AlAsGaP (space group #156), (0001) plane strained biaxially by +3%
functional: PBEsol+D3(BJ)
mean electron effective mass: 0.10 electron masses